Formula, System, Functional, Remark, Core-level Si 2p3/2 binding-energy shift (relative to Si bonded to F and 3 C in gaseous SiMe3F) [eV], Initial-state part of the Si 2p3/2 shift (relative to Si bonded to F and 3 C in gaseous SiMe3F) [eV], Final-state (screening) part of the Si 2p3/2 shift (relative to Si bonded to F and 3 C in gaseous SiMe3F) [eV]
clean (-111)-oriented monoclinic ZrO2 surface, "Si atom (in C3H9Si; bonded to 3 C, and to O of the surface) of reacted SiMe3F (split into C3H9Si (on O) and F (on Zr)), adsorbate coverage of 0.75 per nm²", r2SCAN ΔSCF on r2SCAN+rVV10 geometries, not checked against measurements; other products may be lower, -1.11, 0.26, -1.37